Q: What does PBEsol give for a neutral In vacancy (site 3 of 4) in In4Ga3P2As5 (R3m) (42-atom cell, from the pure elements) (remark: doubtful)?
A: The formation energy is 2.5 eV.

Task: estimate the SCAN result for a neutral Li monovacancy (site 1 of 6) in Li3TaO4 (#13) (48-atom supercell, referenced to the pure elements) (remark: doubtful: it includes the strain energy of another functional's geometry).
Answer: formation energy 5.2 eV

Q: What does PBEsol give for a neutral Ca-on-Ba antisite (site 1 of 4) in Ba9SrCa2 (#123) (24-atom supercell, referenced to the pure elements)?
A: The formation energy is 0.1 eV.

Task: estimate the OFR2 result for a neutral Sc vacancy in ScTiCu4Al2 (P4/mmm) (32-atom cell, from the pure elements) (remark: doubtful: it includes the strain energy of another functional's geometry).
Answer: formation energy 2.7 eV

Task: estimate the HSE06 result for a neutral W monovacancy in V3WAl2C2 (#156) (32-atom supercell, referenced to the pure elements) (remark: doubtful: it includes the strain energy of another functional's geometry).
Answer: formation energy 1.9 eV

Task: estimate the r2SCAN result for a neutral Ni vacancy (10-fold site) in Ni5AlAs (P4/mmm) (28-atom cell, from the pure elements).
Answer: formation energy 1.2 eV

Task: estimate the r2SCAN result for a neutral Te vacancy in Cd4Hg2Se5Te (P3m1) (48-atom cell, from the pure elements).
Answer: formation energy 2.5 eV

Task: estimate the MS-PBEl result for a neutral Rh monovacancy in RuRh3 (#221) (rhodium-rich, 32 atoms/cell) (remark: doubtful: it includes the strain energy of another functional's geometry).
Answer: formation energy 2.5 eV

Task: estimate the HSE06 result for a neutral Y monovacancy (next to 2 Pt and 2 Se) in Y7Pt2Se2 (#44) (33-atom supercell, referenced to the pure elements) (remark: doubtful: it includes the strain energy of another functional's geometry).
Answer: formation energy 2.8 eV

Task: estimate the PBEsol result for a neutral O interstitial in Ta2O5 (#65) (tantalum-rich, 28 atoms/cell).
Answer: formation energy 4.6 eV

Task: estimate the MACE-MPA-0 (machine-learned potential) result for a neutral Se monovacancy (site 1 of 2) in Tl2Cu2SnSe4 (#42) (36-atom supercell, referenced to the pure elements).
Answer: formation energy 0.7 eV

Task: estimate the PBEsol result for neutral interstitial B in Sc6ZnIn (#123) (32-atom supercell, referenced to the pure elements) (remark: doubtful: the cell, or its vacuum, may be too small for this result).
Answer: formation energy 0.0 eV

Q: What does PBEsol give for a neutral Fr vacancy in Fr2PtTe2 (Immm) (35-atom cell, from the pure elements)?
A: The formation energy is 1.8 eV.

Q: What does mBEEF give for neutral interstitial F in ordered Mg0.125Cd0.375Hg0.5Te (#25) (32-atom supercell, referenced to the pure elements) (remark: doubtful: it includes the strain energy of another functional's geometry)?
A: The formation energy is -1.6 eV.

Task: estimate the r2SCAN result for a neutral O interstitial in Co9B2Ge4 (I-42m) (30-atom cell, from the pure elements).
Answer: formation energy 0.7 eV

Task: estimate the PET-MAD-S 1.6+D3(BJ) (machine-learned potential) result for a neutral Se interstitial in PbCd5Se6 (#146) (24-atom supercell, referenced to the pure elements).
Answer: formation energy 0.9 eV

Task: estimate the rev-vdW-DF2 result for a neutral Se monovacancy (site 2 of 7) in HfSn3SSe7 (#156) (36-atom supercell, referenced to the pure elements) (remark: doubtful).
Answer: formation energy 3.5 eV

Task: estimate the MS-B86bl result for a neutral Ca monovacancy in Ca2RhZn3 (#166) (24-atom supercell, referenced to the pure elements) (remark: doubtful: it includes the strain energy of another functional's geometry).
Answer: formation energy 0.9 eV

Q: What does HSE06 give for neutral interstitial Cu in GeSi13 (#146) (silicon-rich, 28 atoms/cell) (remark: doubtful: it includes the strain energy of another functional's geometry)?
A: The formation energy is 1.8 eV.

Q: What does BEEF-vdW give for a neutral Co-on-Ga antisite in Sc4Co3Ga (#123) (32-atom supercell, referenced to the pure elements) (remark: doubtful: it includes the strain energy of another functional's geometry)?
A: The formation energy is 0.5 eV.

Q: What does r2SCAN give for neutral interstitial B in Ca3Ir4Ge4 (#217) (33-atom supercell, referenced to the pure elements)?
A: The formation energy is 0.8 eV.

Q: What does r2SCAN give for a neutral S interstitial in TiSnTaS6 (#8) (27-atom supercell, referenced to the pure elements) (remark: doubtful: it includes the strain energy of another functional's geometry)?
A: The formation energy is 2.0 eV.

Q: What does r2SCAN+SOC give for a neutral P monovacancy (site 4 of 7) in ordered In0.375Ga0.625P0.875As0.125 (#8) (32-atom supercell, referenced to the pure elements) (remark: doubtful: it includes the strain energy of another functional's geometry)?
A: The formation energy is 3.3 eV.

Q: What does r2SCAN give for a neutral Zn monovacancy (4-fold site) in Sr2PtZn3Ga4 (#115) (30-atom supercell, referenced to the pure elements)?
A: The formation energy is 0.7 eV.

Task: estimate the rVV10 result for a neutral Se-on-Ga antisite (site 4 of 4) in ordered GaTe0.5Se0.5 (#2) (32-atom supercell, referenced to the pure elements).
Answer: formation energy 1.7 eV

Task: estimate the optB88-vdW result for a neutral Nb interstitial in Nb2MoSe6 (P-1) (36-atom cell, from the pure elements) (remark: doubtful: it includes the strain energy of another functional's geometry).
Answer: formation energy 0.5 eV

Q: What does HSE06 give for a neutral Zn-on-La antisite (14-fold site) in ordered Mg0.75Zn0.25La (#123) (32-atom supercell, referenced to the pure elements) (remark: doubtful: it includes the strain energy of another functional's geometry)?
A: The formation energy is 0.9 eV.

Task: estimate the r2SCAN result for neutral interstitial Cu in ordered Ge0.75Si0.25 (#63) (germanium-rich, 32 atoms/cell).
Answer: formation energy 1.9 eV

Q: What does PBEsol give for a neutral O interstitial in Bi4V2O11 (#2) (34-atom supercell, referenced to the pure elements)?
A: The formation energy is 0.5 eV.

Task: estimate the HSE06 result for a neutral Al vacancy in AlB6N7 (C2) (56-atom cell, from the pure elements).
Answer: formation energy 7.1 eV

Task: estimate the HSE06 result for neutral interstitial Li in Na2NiH4 (#139) (35-atom supercell, referenced to the pure elements) (remark: doubtful: it includes the strain energy of another functional's geometry).
Answer: formation energy 1.5 eV

Task: estimate the r2SCAN+D3(BJ)-ATM result for a neutral Sb monovacancy in a sheet of MgSb2F8 (33-atom supercell, referenced to the pure elements).
Answer: formation energy 6.0 eV